K2ZnSb(SH)S3 [P-1], Sb vacancy, in equilibrium with the phases into which the crystal would decompose by r2SCAN with HSE06 band edges (remark: further charges may be stable) -> defect formation energy of the +3 charge state for E_F at the valence band edge 0.16 eV, defect formation energy of the +2 charge state for E_F at the valence band edge -0.33 eV, defect formation energy of the +1 charge state for E_F at the valence band edge -0.28 eV, defect formation energy of the 0 charge state for E_F at the valence band edge 2.18 eV, defect formation energy of the -1 charge state for E_F at the valence band edge 3.82 eV, defect formation energy of the -2 charge state for E_F at the valence band edge 5.98 eV
InGa3N4 [P3m1], native Ga interstitial by r2SCAN with HSE06 band edges (remark: further charges may be stable) -> zero-phonon line energy E_ZPL for capture of a hole by the defect with charge +1 1.41 eV, lattice relaxation energy for hole capture by the +1 charge state 0.96 eV
Sr9Cu2Zn4O14 [C2/m], Zn vacancy, site 4i at 0.39 0 0.8, in the growth that favours it most by r2SCAN with HSE06 band edges (remark: further charges may be stable) -> midgap formation energy 2.29 eV
CuHgInTe3 [Cm], (010) face, terminated by CuHgInTe3 over CuHgInTe3 by r2SCAN+rVV10 -> half the trace of the surface stress tensor (tensile positive) 0.4 N/m
Li2Cd(CO3)2 [R-3] by r2SCAN+rVV10 -> volume per atom 10.1 Å^3/atom
MgMnV(PO4)2F2 [P-1], (01-1) face, terminated by O over Mg and F by DFT-r2SCAN -> work function φ 5.65 eV
Ca2Ge0.25Si0.75O4 [Pnma], disordered solid solution by DFT-r2SCAN -> enthalpy of formation -3.19 eV/atom
barium zincate (BaZnO2) [P3_121], Li replacing Zn, in the growth that favours it most by r2SCAN with HSE06 band edges -> defect formation energy of the +1 charge state for E_F at the valence band edge 1.09 eV, defect formation energy of the 0 charge state for E_F at the valence band edge 1.09 eV, defect formation energy of the -1 charge state for E_F at the valence band edge 1.91 eV
BiAlIrO6 [P-31c], (10-12) face, terminated by 2 O over 2 O and AlIr by DFT-r2SCAN -> work function φ 6.23 eV
AgAu3Zn2 [Cmmm], (010) face, terminated by AgAu over Zn by DFT-r2SCAN -> work function φ 4.75 eV
K3CaHP2O8 [C2/m], (100) surface, ending in O over K by DFT-r2SCAN -> energy of filled surface states above the top of the valence band 0.92 eV, depth of empty surface states below the conduction band minimum 0.76 eV, half the trace of the surface stress tensor (tensile positive) 0.0 N/m
Ho2Si4CN6 [P21/c], V on Ho's site, site 4e at 0.16 0.09 0.42, in the growth that favours it most by r2SCAN with HSE06 band edges -> midgap formation energy 2.10 eV